Calculated properties

cubic Laves phase Pt2Sr by r²SCAN → states at Fermi level with spin-orbit coupling 0.69 per eV per atom
Ga4Zr8CN3 in P-3m1 by r²SCAN → colour CIELAB (L*) 78, colour CIELAB (a*) -2, colour CIELAB (b*) 0.00, colour CIELAB (C*) 2
NiFe8 in I4/mmm by r²SCAN → site moments (Ni) 1.06 μB
AlYS3 in Pnma by r²SCAN → electron density of states mass 2.2 m_e, effective density of conduction states at 300 K 8.3e+19 per cm³, distance to the next conduction band 0.00 eV, hole mass 0.89 m_e, hole density of states mass 1.0 m_e, effective density of valence states at 300 K 2.6e+19 per cm³
Pd8Ba2P in Amm2 by r²SCAN → permittivity at 633 nm (ε1) 0.25, permittivity at 633 nm (ε2) 19
RaSi6ON8 in Imm2 by r²SCAN → volume 12.0 Å³ per atom
UInI6 in C2/m by r2SCAN+rVV10 → nearest neighbours (In–I) 2.95 Å, nearest neighbours (U–I) 3.03 Å
Ba8Bi5As in I-4 by r2SCAN+rVV10 → plasma frequency 1.51 eV, rms Fermi velocity 1.81 ×10⁵ m/s, resistivity times mean free path 45.2 ×10⁻¹⁶ Ω m², lowest plasma frequency 1.50 eV, highest plasma frequency 1.52 eV, resistivity times mean free path along best axis 44.5 ×10⁻¹⁶ Ω m²
IrPt2Se6 in C2/m by r2SCAN+rVV10 → elastic constant (C46) 19.4 GPa
Pu2Na2O7 in C2/m by r2SCAN+U → energy of formation -2.55 eV per atom
Sn2MgF6 in P21/c by r²SCAN → hole mass (at 2° from the normal to the ab plane) 1.5 m_e, hole mass (along b) 7.7 m_e, hole mass (at 2° from a) 13 m_e
Rh4Mg12Ca3 in P63/mmc by r²SCAN → states at the Fermi level 0.47 per eV per atom